| crystal | space group | case | functional | result |
|---|---|---|---|---|
| GeSiO<sub>4</sub> | P6<sub>3</sub>mc | - | mBJ | calculated energy gap 6.95 eV |
| K4CuCrS4 | I222 | +1% biaxial strain in the (001) plane | PET-OMat-S (machine-learned potential) | strain energy per atom 0.761 meV/atom; average in-plane normal stress (+ tensile, − compressive) 0.448 GPa |